First-principles data

[DFT (r2SCAN)] Hf₆PtSn (space group Pm-3, No. 200), iron on the platinum site, 1 of 4 replaced: lattice constant a = 5.477 angstrom, mean dopant–neighbour distance over the 12 closest atoms = 3.044 angstrom, relative variation of the volume per atom = 0.310 %
[DFT (r2SCAN)] Co₃FeNi₂ (space group C2/m, No. 12) (remark: doubtful: it includes the strain energy of another functional's geometry): formation energy = -0.02 eV/atom
[DFT (LDA)] Co₂IrTaV (space group Cmmm, No. 65) (remark: doubtful: it includes the strain energy of another functional's geometry): formation energy referenced to the P4/mbm phases of Ta₂IrCo₂ and V₂IrCo₂ = 28.31 meV atom⁻¹
[HISS] Ag₂InSSe₂ (space group Cc, No. 9), tin on the indium site, 1 of 6 replaced: mean density of states in a window of roughly ±0.4 eV centred on E_F = 0.408 states/eV per atom
[HLE17] HSe₂Ta (space group R3m, No. 160), neutral tantalum-site vacancy, supercell of 28 atoms (remark: doubtful): total spin moment per cell = 0.021 Bohr magnetons, largest atomic spin magnetic moment = 0.003 Bohr magnetons
[MVS] Ti2C (space group I41/amd), Cu substituting for Ti, 1 in 16: mean density of states in a window of roughly ±0.4 eV centred on E_F = 0.576 states/eV per atom
[DFT (r2SCAN)] MgNi₅P₂ (space group Immm, No. 71): formation energy = -0.51 eV/atom
[hybrid DFT (HSE06)] OSr₂Te (010) (space group Cmcm, No. 63), film thickness 14.6 Å: mean nearest-neighbour (NN) spacing = 2.622 angstrom, extent of the slab's atomic coordinates along the surface normal = 12.41 angstrom, shortest interatomic distance = 2.323 angstrom
[TASK] Cd₅S₄Te₂Zn (space group P3m1, No. 156): calculated largest energy gap near the Fermi level = 1.143 eV, calculated ε(lowest unoccupied) − ε(highest occupied) = 1.143 eV
[DFT (LDA)] titanium dichloride (space group R3m, No. 160), 2D form, 4 layers thick: ionization energy = 4.47 eV
[DFT (PBEsol)] Co₃Si₂Zr (space group P6/mmm, No. 191), gallium on the silicon site, 1 of 12 replaced: mean density of states in a window of roughly ±0.4 eV centred on E_F = 0.682 states/eV per atom
[r2SCAN+D3(BJ)-ATM] zinc diarsenide (001) (space group P4₃2₁2, No. 96), film thickness 9.7 Å: ionization energy = 4.90 eV
[hybrid DFT (HSE06)] Sc3C (space group R-3m), neutral C vacancy, 36-atom cell, Sc-rich (remark: doubtful: it includes the strain energy of another functional's geometry): ΔE_f = 0.23 eV
[DFT (r2SCAN)] NbO₄Ti (space group Cm, No. 8), neutral oxygen-site vacancy (site 8 of 9), supercell of 36 atoms: average outward movement of the atoms coordinating the defect site = -0.239 angstrom, maximum host-atom displacement = 0.472 angstrom
[DFT (r2SCAN)] Ag3NO3Se (space group R3c), Ge substituting for N, 1 in 4: substitution energy E_sub = -0.12 eV
[DFT (PBEsol)] Ru₅V₄Zr (110) (space group P4/mmm, No. 123), film thickness 4.2 Å (remark: doubtful): mean density of states in a window of roughly ±0.2 eV centred on E_F = 1.123 states/eV per atom
[vdW-DF] T′-phase lanthanum cuprate, magnesium on the copper site, 1 of 5 replaced: mean density of states in a window of roughly ±0.4 eV centred on E_F = 0.105 states/eV per atom
[PET-MAD-S 1.6 (machine-learned potential)] TlInF3 (space group C2/m): lowest optical-branch frequency at the BZ center (negative for an imaginary mode) = 43.90 cm⁻¹
[r2SCAN+rVV10] Mo₂TaTi₂ (space group R-3m, No. 166), neutral antisite molybdenum on the tantalum sublattice, supercell of 35 atoms: mean density of states in a window of roughly ±0.4 eV centred on E_F = 1.038 states/eV per atom
[DFT (PBEsol)] CaGeO3 perovskite (space group Pnma), (100) surface, 10.6 Å film: E_vac − E_CBM = 4.56 eV
[DFT (r2SCAN)] Mg4Ag3 (space group I4/mmm): average volume per atom = 18.6 Å3/atom
[hybrid DFT (HSE06)] BiGe₂InTe₅ (space group P3m1, No. 156), lead on the indium site, 1 of 4 replaced (remark: doubtful: it includes the strain energy of another functional's geometry): substitution energy E_sub = -0.03 eV
[DFT (PBEsol)] barite (barium sulfate), (100) surface plane, film thickness 13.3 Å: E_vac − E_CBM = 0.67 eV
[hybrid DFT (HSE06)] FeSi-type AlPt, vanadium on the platinum site, 1 of 16 replaced (remark: doubtful: it includes the strain energy of another functional's geometry): substitution energy E_sub = 1.66 eV